DFT results

According to r2SCAN+rVV10, the etch step (*Si)SiH3 + *Ge-H → *Si + *Ge + SiH4(g) (SiH4 leaving, with a neighbour's H; once the site has reacted with 2 H2) on H-terminated Si0.5Ge0.5(100)-(2×1) with one H per dimer atom (at the Si that starts bonded to H at 1.48, H at 1.48, H at 1.49 and Si at 2.35 Å, whose 2.35 Å bond breaks, 1.22 nm² cell) (remark: this method missed its lab check on barriers; one random arrangement of the alloy) has an activation barrier of 1.73 eV.